Compound & Space group & Case & Method & Net spin on all the Al atoms [electrons] & Net spin on all the N atoms [electrons] & Net spin on all the Y atoms [electrons] \\
\hline
wurtzite AlN & P63mc & Y on Al's site next to a vacancy of Al, charge -2, spin 1/2, about Cs symmetry & r2SCAN on HSE06 geometries & 0.00 & 1.00 & 0.00 \\